Computed values

| crystal | symmetry | system | method | remark | formation energy [eV] |
|---|---|---|---|---|---|
| tetragonal AgCuGa2Se4 | I-4, no. 82 | neutral V_Ga center (site 2 of 2), 32-atom cell, chemical potentials of the pure elements | vdW-DF | doubtful: it includes the strain energy of another functional's geometry | 1.72 |
| hexagonal WVS4 | P-6m2, no. 187 | neutral v_W center, 24-atom cell, chemical potentials of the pure elements | r²SCAN | doubtful: it includes the strain energy of another functional's geometry | 6.49 |